Simulation summary

| crystal | system | functional | remark | result |
|---|---|---|---|---|
| hydroxylated α-cristobalite SiO2(101) (single silanols, 4.9 OH/nm²) | band of the symmetric N-C stretch of CH3 bonded to N (3 modes per cell) at the reacting site after the step Mg-O-H* + Hf(NMe2)4 → Mg-O-Hf(NMe2)3* + HNMe2 (earlier: MgCp2 binds at O-H and loses Cp as CpH, then H2O replaces the grafted group's Cp with OH, releasing CpH), 1.6 nm² cell | r²SCAN+rVV10 | the product may have lower forms | avg. bond length (stretching bonds) 1.456 angstrom; Cartesian interatomic force constant along the bond 19.9 eV/Å²; band composition (share of the assigned motion) 74 % |
| ruthenium(0001) carrying a quarter monolayer of oxygen in hcp hollows, (2×2) | band of the antisymmetric C-H stretch of CH3 bonded to N (the 2nd highest in wavenumber of 3 such; 2 modes per cell) at the reacting site after the step Hf(NMe2)4 → Hf(NMe2)3* + NMe2*, 1.0 nm² cell | r²SCAN+rVV10 | the product may have lower forms | avg. bond length (stretching bonds) 1.100 angstrom; Cartesian interatomic force constant along the bond 27.7 eV/Å² |
| H-saturated Si(100)-2×1 (two H per dimer, one on each Si) | band of the symmetric Al-C stretch of CH3 bonded to Al (one mode per cell) at the reacting site after the step Si-H* + AlMe3 → Si-AlMe2* + CH4, 1.2 nm² cell | PBEsol | the product may have lower forms | avg. bond length (stretching bonds) 1.955 angstrom |
| amorphous HfO2 with 6.7 F per nm² | band of the symmetric Hf-F stretch of F bonded to two Hf (one mode per cell), 1.2 nm² cell | r²SCAN+rVV10 | one small patch, and a learned potential made the glass | avg. bond length (stretching bonds) 2.110 angstrom; Cartesian interatomic force constant along the bond 7.1 eV/Å² |